{"formula": "PtAgCu2", "sg": "I-4m2", "xc": "MACE-MPA-0 (machine-learned potential)", "volume [Å³/atom]": 14.5}
{"formula": "NbGa3", "sg": "I4/mmm", "case": "+1.5% biaxial strain in the (001) plane, other dimensions held", "xc": "LDA", "density of states within about 0.2 eV of the Fermi level [states/eV per atom]": 0.161, "mean Fermi velocity [10⁵ m/s]": 3.418, "energy relative to the unstrained cell [meV/atom]": 7.961, "mean in-plane stress, positive in tension [GPa]": 5.451}
{"formula": "omega-phase Ti", "xc": "PBE", "remark": "without LO-TO splitting", "top optical phonon [cm-1]": 225}
{"formula": "Cu", "case": "(001) plane strained biaxially by +1.6%, remaining dimensions unchanged", "xc": "EAM (force field)", "energy relative to the unstrained cell [meV/atom]": 5.574, "mean in-plane stress, positive in tension [GPa]": 4.521}
{"formula": "CaC2-I", "sg": "I4/mmm", "xc": "r²SCAN+D3(BJ)", "computed band gap [eV]": 1.59}
{"formula": "PtCu", "sg": "Pmmn", "xc": "PBEsol", "density of states within about 0.2 eV of the Fermi level [states/eV per atom]": 0.814, "mean Fermi velocity [10⁵ m/s]": 3.678, "Drude plasma energy (mean over directions) [eV]": 5.551, "resistivity times mean free path, ρλ (mean over directions) [10⁻¹⁶ Ω m²]": 8.078}
{"formula": "wurtzite CdSe", "sg": "P63mc", "case": "-3% (0001) biaxial strain", "experimental value": "unstrained CdSe (cadmoselite, P63mc): density = 5.6738 g/cm³ (X-ray density); unstrained CdSe (wurtzite, P63mc): a = 4.299, c = 7.011 Å", "xc": "PBEsol", "lattice constant a [Å]": 4.178, "lattice constant c [Å]": 7.226, "density [g/cm³]": 5.819, "mean distance to the nearest neighbour [Å]": 2.608, "shortest distance from Cd to its first shell of neighbours [Å]": 2.608, "longest distance from Cd to its first shell of neighbours [Å]": 2.622}
{"formula": "HfPtSi", "sg": "F-43m", "case": "-1.2% (001) biaxial strain", "xc": "PBEsol", "Poisson's ratio (Hill average)": 0.326, "longitudinal speed of sound in a polycrystal [km/s]": 4.768, "transverse speed of sound in a polycrystal [km/s]": 2.423, "elastic Debye temperature [K]": 307.6}
{"formula": "PtS", "sg": "P42/mmc", "case": "-1.5% [001] uniaxial strain", "xc": "PBE", "mean electron mass [m_e]": 1.03}
{"formula": "BN", "sg": "F-43m", "case": "-1.5% uniaxial strain along [110]", "xc": "PET-OMat-S (machine-learned potential)", "energy relative to the unstrained cell [meV/atom]": 3.939, "uniaxial stress, positive in tension [GPa]": -13.83}
{"formula": "CuAu-type InGaP2", "case": "-1.5% (001) biaxial strain", "xc": "PBEsol", "volume [Å³/atom]": 22.2}
{"formula": "VAs", "sg": "P63/mmc", "experimental value": "VAs (Pnma): density = 6.28 g/cm³", "xc": "PBEsol", "density [g/cm³]": 7.155, "mean distance to the nearest neighbour [Å]": 2.472, "lattice constant a [Å]": 3.214, "lattice constant c [Å]": 6.529, "mean distance from the As site to its 6 nearest neighbours [Å]": 2.472}